Task: estimate the r2SCAN result for Cl diffusing interstitially in V (Im-3m) (highest saddle point along the three-dimensional migration path, Cl with 8 V in its first coordination shell) (remark: run without spin, though r2SCAN would give the crystal moments).
Answer: Cl Bader charge -1.20 e and QTAIM atomic basin volume of Cl 14.8 Å³

Task: estimate the r²SCAN on r²SCAN+rVV10 geometries result for a Cl atom (bonded to Mo; Cl-Mo 2.56 Å) of intact adsorbed MoO2Cl2 on (10-10) surface of GaN with one NH2 group bound to each outermost gallium atom and one hydrogen atom to each outermost nitrogen atom (surface coverage 1.01 nm⁻²).
Answer: ground-state Bader charge of Cl -0.68 e, q_Bader(Cl) with the core hole (hole charge included) 0.03 e and adsorbate Bader electron gain in the core-hole state (overstates charge transfer) 0.15

Task: estimate the r²SCAN on r²SCAN+rVV10 geometries result for a Cl atom (bonded to 2 Zr of the surface) of reacted SiH3Cl (split into SiH3 (on O) and Cl (on Zr)) on clean (-111)-oriented monoclinic ZrO2 surface (surface coverage 0.75 nm⁻²) (remark: other products may be lower).
Answer: ground-state Bader charge of Cl -0.72 e, q_Bader(Cl) with the core hole (hole charge included) 0.02 e and adsorbate Bader electron gain in the core-hole state (overstates charge transfer) 0.25

Q: What does r²SCAN on r²SCAN+rVV10 geometries give for a Cl atom (bonded to Si; one of 2 alike) of intact adsorbed SiCl4 on clean (001)-oriented monoclinic HfO2 surface (surface coverage 0.95 nm⁻²) (remark: the surface is metastable, as it has a lower form; at best metastable, as a reacted form is lower)?
A: The ground-state Bader charge of Cl is -0.74 e, the q_Bader(Cl) with the core hole (hole charge included) is 0.02 e and the adsorbate Bader electron gain in the core-hole state (overstates charge transfer) is 0.18.

Task: estimate the r²SCAN on r²SCAN+rVV10 geometries result for a Cl atom (in Cl5Si2; bonded to Si; accepting an H bond from O; one of 4 alike) of the adsorbed product of the step O-H* + Si2Cl6 → O-Si(SiCl3)Cl2* + HCl (SiCl3 = trichlorosilyl) on hydroxylated hexagonal La2O3(0001) (10.0 OH/nm²) (surface coverage 0.83 nm⁻²) (remark: one of several forms of this termination; the surface is metastable, as it has a lower form; the product may have lower forms).
Answer: ground-state Bader charge of Cl -0.76 e and max–min spread in initial-state Cl 2p3/2 chemical shifts among like atoms 0.37 eV

Task: estimate the r²SCAN on r²SCAN+rVV10 geometries result for a Cl atom (bonded to W, and to Ti of the surface; one of 4 alike) of intact adsorbed WCl5 on bare C54-TiSi2(001) (coverage 0.64 per nm²) (remark: the thin slab distorts; the surface is metastable, as it has a lower form; at best metastable, as a reacted form is lower).
Answer: ground-state Bader charge of Cl -0.62 e, q_Bader(Cl) with the core hole (hole charge included) -0.04 e, adsorbate Bader electron gain in the core-hole state (overstates charge transfer) 0.58 and max–min spread in initial-state Cl 2p3/2 chemical shifts among like atoms 0.12 eV

Task: estimate the r²SCAN on r²SCAN+rVV10 geometries result for a Cl atom (in Cl2Mo; bonded to Mo, and to 3 Ta of the surface) of reacted MoCl5 (split into Cl2Mo (on Ta) and 3 × Cl (on Ta)) on bare θ-TaN(0001), ending in Ta (coverage 1.12 per nm²) (remark: the surface is metastable, as it has a lower form; other products may be lower).
Answer: ground-state Bader charge of Cl -0.71 e, q_Bader(Cl) with the core hole (hole charge included) -0.23 e and adsorbate Bader electron gain in the core-hole state (overstates charge transfer) 0.69

Q: What does r²SCAN on r²SCAN+rVV10 geometries give for a Cl atom (bonded to Mo, and to Rh of the surface; one of 2 alike) of intact adsorbed MoCl5 on clean Rh(111) (surface coverage 1.01 nm⁻²) (remark: includes a rearrangement of the slab)?
A: The ground-state Bader charge of Cl is -0.44 e, the q_Bader(Cl) with the core hole (hole charge included) is 0.00 e and the adsorbate Bader electron gain in the core-hole state (overstates charge transfer) is 0.73.